## C14 MoBe2 (P63/mmc)
r²SCAN results
√⟨v_F²⟩: 4.12 10⁵ m/s
plasma energy along the a direction: 3.37 eV
ωp,b: 3.37 eV
intraband plasma frequency for c-axis polarisation: 4.51 eV

## L12 hafnium trialuminide
r²SCAN results
√⟨v_F²⟩: 9.48 10⁵ m/s
plasma energy along the a direction: 7.38 eV
ωp,b: 7.38 eV
intraband plasma frequency for c-axis polarisation: 7.38 eV